InZnVF₆ (space group P312, No. 149) / PET-OMat-S (machine-learned potential) / Hill-averaged shear modulus GH 12.09 GPa / E_Hill 32.30 GPa / c11 67.38 GPa / c12 39.68 GPa / c13 20.04 GPa / c33 32.95 GPa